With PET-OMat-S (machine-learned potential), we obtain for silver gold chloride (AgAuCl2) (R-3m, no. 166) (remark: doubtful: it relaxed to a cell whose proportions differ from the given one's by over 8%) a lowest zone-center optical phonon frequency (negative if imaginary) of -98.72 cm^-1. With PBEsol, we obtain for AlScBN3 (P3m1, no. 156) a lowest zone-center optical phonon frequency (negative if imaginary) of -37.12 cm^-1, a mean high-frequency relative permittivity of 6.156, an isotropically averaged refractive index n(λ → ∞) of 2.481 and a refractive index difference n_e − n_o of -0.110. Calculations on hexagonal close-packed nickel ([1-100] axis strained uniaxially by +1.6%) with MACE-MPA-0 (machine-learned potential) yield a lowest zone-center optical phonon frequency (negative if imaginary) of 133.7 cm^-1. Calculations on lead beryllium oxide (PbBe3O4) (P-62c, no. 190) with MACE-MPA-0 (machine-learned potential) yield a lowest zone-center optical phonon frequency (negative if imaginary) of 33.41 cm^-1. With PBEsol, we obtain for LaHg2 intermetallic (P6/mmm, no. 191) (at the lattice parameters of LaGa2) a lowest zone-center optical phonon frequency (negative if imaginary) of -84.22 cm^-1. Calculations on scandium gallium oxide (ScGa3O6) (R3, no. 146) with PBE yield a lowest zone-center optical phonon frequency (negative if imaginary) of 148.8 cm^-1. With SevenNet-l3i5 (machine-learned potential), we obtain for InAlHgTe2Se2 (C2, no. 5) a lowest zone-center optical phonon frequency (negative if imaginary) of 33.13 cm^-1. With PET-OMat-S (machine-learned potential), we obtain for Y3InC (Pm-3m) (+1.2% biaxial strain in the (110) plane) a lowest zone-center optical phonon frequency (negative if imaginary) of 89.59 cm^-1. With r2SCAN+rVV10, we obtain for CuAu-type Ga0.5In0.5As (external pressure of 1.5 GPa) a lowest zone-center optical phonon frequency (negative if imaginary) of 59.74 cm^-1. With bond-order (force field), we obtain for ordered CdSe0.5Te0.5 (P3m1, no. 156) (biaxial ε_∥ = +0.8%, (0001) plane) a lowest zone-center optical phonon frequency (negative if imaginary) of 56.24 cm^-1. With MACE-MPA-0 (machine-learned potential), we obtain for MgCd2Zn2Te5 (C2/m) a lowest zone-center optical phonon frequency (negative if imaginary) of -60.69 cm^-1. Calculations on cubic sodium bismuthide with PW91 yield a lowest zone-center optical phonon frequency (negative if imaginary) of 79.45 cm^-1. Calculations on AlBN2 (Pmc2_1, no. 26) ([100] axis strained uniaxially by +3%) with PBEsol yield a lowest zone-center optical phonon frequency (negative if imaginary) of 246.5 cm^-1, a mean high-frequency relative permittivity of 4.847 and an isotropically averaged refractive index n(λ → ∞) of 2.202. Calculations on Ta2CS (Amm2, no. 38) with MACE-MPA-0 (machine-learned potential) yield a lowest zone-center optical phonon frequency (negative if imaginary) of -81.83 cm^-1. With PBE, we obtain for AgCoO2 (silver cobalt oxide) (R-3m, no. 166) a lowest zone-center optical phonon frequency (negative if imaginary) of 83.14 cm^-1. With PET-OMat-S (machine-learned potential), we obtain for NbNi2Zn intermetallic (P4/mmm, no. 123) a lowest zone-center optical phonon frequency (negative if imaginary) of 143.4 cm^-1. With PET-OMat-S (machine-learned potential), we obtain for AuSn2 (Fm-3m) a lowest zone-center optical phonon frequency (negative if imaginary) of 92.19 cm^-1. Calculations on GeSSe (P3m1) with PET-MAD-S 1.6+D3(BJ) (machine-learned potential) yield a lowest zone-center optical phonon frequency (negative if imaginary) of 137.8 cm^-1. Calculations on MoAg (R-3m) with PBEsol yield a lowest zone-center optical phonon frequency (negative if imaginary) of 95.79 cm^-1. With MACE-MPA-0 (machine-learned potential), we obtain for B2Al3AsSb4 (Imm2) a lowest zone-center optical phonon frequency (negative if imaginary) of 45.97 cm^-1. Calculations on Al3PAsSb (P3m1, no. 156) ([11-20] axis strained uniaxially by -2%) with PET-OMAD-S+D3(BJ) (machine-learned potential) yield a lowest zone-center optical phonon frequency (negative if imaginary) of 48.59 cm^-1. With MEAM (force field), we obtain for B2 AlPd (Pm-3m) (+1.6% uniaxial strain along [110]) a lowest zone-center optical phonon frequency (negative if imaginary) of 249.4 cm^-1. Calculations on HgPbSTe (P4/mmm, no. 123) with PET-OMAD-S (machine-learned potential) yield a lowest zone-center optical phonon frequency (negative if imaginary) of -66.73 cm^-1. Calculations on GeSiN2O (Cc, no. 9) ([010] axis strained uniaxially by +1%) with PBEsol yield a lowest zone-center optical phonon frequency (negative if imaginary) of 161.3 cm^-1, a mean high-frequency relative permittivity of 3.705 and an isotropically averaged refractive index n(λ → ∞) of 1.925. Calculations on CdCaGeP2 (P6_3mc, no. 186) ([11-20] axis strained uniaxially by +2%) with PBEsol yield a lowest zone-center optical phonon frequency (negative if imaginary) of 33.45 cm^-1. With PBE, we obtain for a two-dimensional crystal of PtSe2 (platinum diselenide) a lowest zone-center optical phonon frequency (negative if imaginary) of 172.2 cm^-1. With SevenNet-l3i5+D3(BJ) (machine-learned potential), we obtain for zinc aluminum tin oxide (ZnAl2SnO6) (P-3m1, no. 164) (biaxial ε_∥ = -2%, (0001) plane) a lowest zone-center optical phonon frequency (negative if imaginary) of 49.77 cm^-1. Calculations on GeCPb6 (Cm, no. 8) with PET-OMat-S (machine-learned potential) yield a lowest zone-center optical phonon frequency (negative if imaginary) of 24.37 cm^-1. Calculations on wurtzite AlAs (P63mc) (+2% biaxial strain in the (0001) plane) with CHGNet 0.3.0 (machine-learned potential) yield a lowest zone-center optical phonon frequency (negative if imaginary) of 30.43 cm^-1. Calculations on hexagonal boron nitride ([1-100] axis strained uniaxially by +1.6%) with rev-vdW-DF2 yield a lowest zone-center optical phonon frequency (negative if imaginary) of 33.29 cm^-1. Calculations on InAl3 (P-6m2) with PBEsol yield a lowest zone-center optical phonon frequency (negative if imaginary) of 39.04 cm^-1. With PET-OMat-S (machine-learned potential), we obtain for ZrWC2 (P-6m2) (-1% biaxial strain in the (0001) plane) a lowest zone-center optical phonon frequency (negative if imaginary) of 144.6 cm^-1.